* monoclinic HfO2 (P21/c), Sn on Hf's site next to W on Hf's site, charge +1, spin 1/2, about C1 symmetry, nucleus: O with 1 W at 2.01 Å and 2 Hf at 2.17 to 2.24 Å, 2.01 Å from the atom with the most spin: r2SCAN on HSE06 geometries (remark: in a test radical the isotropic part was over 25% off the all-electron value) isotropic part of the ¹⁷O hyperfine tensor -3.59 MHz, electron–nuclear dipolar coupling constant T for ¹⁷O (A∥ = A_iso + 2T) -6.32 MHz
* rutile germanium oxide, As_Ge-H_i associate, charge +1, spin 1/2, about C1 symmetry, nucleus: O with 1 H at 0.99 Å, 2 Ge at 1.95 to 1.98 Å and 1 As at 2.21 Å, 2.21 Å from the atom with the most spin: PBEsol on HSE06 geometries (remark: this charge is never the stable one) isotropic part of the ¹⁷O hyperfine tensor -65.8 MHz, electron–nuclear dipolar coupling constant T for ¹⁷O (A∥ = A_iso + 2T) -13.6 MHz, C_Q(¹⁷O) 3.62 MHz, net unpaired spin inside the atomic Voronoi polyhedron 0.082 electrons
* tetragonal strontium titanium oxide, Ru_Ti, charge +1, spin 3/2, about C1 symmetry, nucleus: O with 1 Ru at 1.91 Å, 1 Ti at 2.07 Å and 2 Sr at 2.66 to 2.74 Å, 1.91 Å from the atom with the most spin: DD-PBE0 on HSE06 geometries (remark: some of the distortion may be the host's own) isotropic part of the ¹⁷O hyperfine tensor -3.18 MHz, electron–nuclear dipolar coupling constant T for ¹⁷O (A∥ = A_iso + 2T) 5.15 MHz, C_Q(¹⁷O) -4.29 MHz, net unpaired spin inside the atomic Voronoi polyhedron 0.176 electrons
* zinc monoxide (ZnO), Li_Zn-S_O associate, charge 0, spin 1/2, about Cs symmetry, nucleus: O with 1 Li at 1.88 Å and 3 Zn at 1.94 to 1.95 Å, 3.17 Å from the atom with the most spin: hybrid DFT (HSE06) (remark: this charge is never the stable one) isotropic part of the ¹⁷O hyperfine tensor -12.3 MHz, electron–nuclear dipolar coupling constant T for ¹⁷O (A∥ = A_iso + 2T) -10.7 MHz, C_Q(¹⁷O) 2.69 MHz, asymmetry parameter of the electric-field-gradient (EFG) tensor 0.38, net unpaired spin inside the atomic Voronoi polyhedron 0.063 electrons, s-orbital spin population in the atom's PAW sphere 0.002 electrons
* hexagonal lanthanum(III) oxide, V_O-H_i associate, charge -3, spin 1, on the O site with 4 La at a mean 2.39 Å, about C3v symmetry, nucleus: O with 4 La at 2.30 to 2.50 Å, 2.5 Å from the atom with the most spin, mean of 3 alike: DD-PBE0 on HSE06 geometries (remark: not fully relaxed) isotropic part of the ¹⁷O hyperfine tensor -1.62 MHz, electron–nuclear dipolar coupling constant T for ¹⁷O (A∥ = A_iso + 2T) -1.46 MHz, C_Q(¹⁷O) -1.40 MHz, net unpaired spin inside the atomic Voronoi polyhedron 0.107 electrons
* β-gallia, Fe_Ga-Mg_Ga associate, charge 0, spin 2, on the Ga site with 6 O at a mean 2.00 Å and the Ga site with 6 O at a mean 2.00 Å, about C1 symmetry, nucleus: O with 1 Fe at 1.79 Å, 1 Ga at 1.88 Å and 1 Mg at 2.13 Å, 1.79 Å from the atom with the most spin: r2SCAN on HSE06 geometries (remark: in a test radical the isotropic part was over 25% off the all-electron value) isotropic part of the ¹⁷O hyperfine tensor -9.59 MHz, electron–nuclear dipolar coupling constant T for ¹⁷O (A∥ = A_iso + 2T) 5.15 MHz
* monoclinic zirconium oxide, Tc_Zr, charge -1, spin 1, about C1 symmetry, nucleus: O with 1 Tc at 2.00 Å and 2 Zr at 2.06 to 2.10 Å, 2.0 Å from the atom with the most spin: hybrid DFT (HSE06) isotropic part of the ¹⁷O hyperfine tensor -1.21 MHz, electron–nuclear dipolar coupling constant T for ¹⁷O (A∥ = A_iso + 2T) -3.21 MHz, C_Q(¹⁷O) -2.33 MHz, asymmetry parameter of the electric-field-gradient (EFG) tensor 0.53, net unpaired spin inside the atomic Voronoi polyhedron 0.068 electrons, local p-channel spin population (PAW-sphere projection) 0.030 electrons
* anatase titanium(IV) oxide (I4_1/amd, no. 141), Co_Ti, charge +2, spin 3/2, about C1 symmetry, nucleus: O with 1 Co at 1.78 Å and 2 Ti at 2.20 to 2.38 Å, 1.78 Å from the atom with the most spin: PBEsol on HSE06 geometries (remark: a lower, rearranged state exists; another electronic state than HSE06's) isotropic part of the ¹⁷O hyperfine tensor -9.14 MHz, electron–nuclear dipolar coupling constant T for ¹⁷O (A∥ = A_iso + 2T) -24.4 MHz, C_Q(¹⁷O) -4.24 MHz, net unpaired spin inside the atomic Voronoi polyhedron 0.670 electrons
* low quartz (silicon(IV) oxide), Al_Si-Na_i associate, charge +1, spin 1/2, about C1 symmetry, nucleus: O with 1 Si at 1.61 Å and 1 Al at 1.72 Å, 2.52 Å from the atom with the most spin: DD-PBE0 on HSE06 geometries (remark: HSE06, which gave the structure, may spread the hole too far) isotropic part of the ¹⁷O hyperfine tensor -22.9 MHz, electron–nuclear dipolar coupling constant T for ¹⁷O (A∥ = A_iso + 2T) -30.1 MHz, C_Q(¹⁷O) 3.99 MHz, net unpaired spin inside the atomic Voronoi polyhedron 0.170 electrons
* corundum (aluminium oxide), Os_Al, charge -2, spin 1/2, about C1 symmetry, nucleus: O with 3 Al at 1.75 to 1.86 Å and 1 Os at 2.28 Å, 2.28 Å from the atom with the most spin: DD-PBE0 on HSE06 geometries (remark: this charge is never the stable one) isotropic part of the ¹⁷O hyperfine tensor -108 MHz, electron–nuclear dipolar coupling constant T for ¹⁷O (A∥ = A_iso + 2T) -12.1 MHz, C_Q(¹⁷O) 2.36 MHz, net unpaired spin inside the atomic Voronoi polyhedron 0.087 electrons
* hafnium zirconate (HfZrO4) (Pc, no. 7), Rh_Hf, polar orthorhombic phase, Hf and Zr in alternate (001) planes, charge 0, spin 1/2, about C1 symmetry, nucleus: O with 1 Rh at 1.98 Å, 1 Zr at 2.21 Å and 1 Hf at 2.22 Å, 1.98 Å from the atom with the most spin: PBEsol on HSE06 geometries isotropic part of the ¹⁷O hyperfine tensor -5.77 MHz, electron–nuclear dipolar coupling constant T for ¹⁷O (A∥ = A_iso + 2T) -20.4 MHz, C_Q(¹⁷O) -5.07 MHz, net unpaired spin inside the atomic Voronoi polyhedron 0.132 electrons
* MgO (Fm-3m), Fe on Mg's site, charge -1, spin 3/2, about D2h symmetry, nucleus: O with 5 Mg at 2.00 to 2.08 Å and 1 Fe at 2.23 Å, 2.23 Å from the atom with the most spin, mean of 4 alike: r2SCAN on HSE06 geometries (remark: in a test radical the isotropic part was over 25% off the all-electron value) isotropic part of the ¹⁷O hyperfine tensor -12.6 MHz, electron–nuclear dipolar coupling constant T for ¹⁷O (A∥ = A_iso + 2T) -1.77 MHz